DFT results

Task: estimate the HSE06 ΔSCF on r²SCAN geometries result for an In atom (with a share of the trapped electrons; neighbours O at 2.19, 2.20 and 2.22 Å; nearest metal In at 2.98 Å; 2.71 Å from the defect) at interstitial H (charge -1; as a hydroxyl; nearest metals Zn at 2.5 Å, Ga at 2.6 Å, In at 2.7 Å, Zn at 2.8 Å and Ga at 3.0 Å) in reduced-density amorphous InGaZnO4 (ρ = 5.53 g cm⁻³) (remark: not checked against measurements; a learned potential made the glass; the structure isn't a minimum in HSE06; metals trap two of the electrons, and in HSE06 such forms are almost never as stable as charge +1; includes a lasting rearrangement of the glass; without the cell's charged background, about 0.2 eV higher per unit of positive charge).
Answer: In 3d core-level binding energy shift relative to the In average in the defect-free film 0.36 eV